Simulation summary

According to r²SCAN ΔSCF on HSE06 geometries, an O atom (bonded to 3 Al at 1.77 to 1.85 Å; 1.6 Å into the amorphous Al2O3 from the interface) in a stack of amorphous Al2O3 on amorphous InGaZn4O7 (remark: atoms' shifts narrowly missed their lab check; one small model of the interface; includes this model's interface dipole) has a ΔEB(O 1s) referenced to the average line position inside the a-InGaZn4O7 layer of 0.21 eV.